Computed values

Task: estimate the r²SCAN+SOC result for the (010) surface of ZrTiN [Pmmn] (10.3 Å film).
Answer: surface energy 1.8 J m-2

Task: estimate the OFR2 result for a neutral Tl vacancy (8-fold site) in Pd3Tl2Se2 [R-3m] (28-atom cell, from the pure elements) (remark: doubtful: it includes the strain energy of another functional's geometry).
Answer: formation energy E<sub>f</sub> 1.6 eV